Within r2SCAN+rVV10, AlBiS$_{3}$ (Cm, #8) is found to have a volume per atom of 24 Å3/atom. the Cd$_{7}$CuGaMg$_{23}$O$_{32}$(010) surface (Cm, #8) was studied in r2SCAN, where its specific surface energy equals 1.3 J m-2.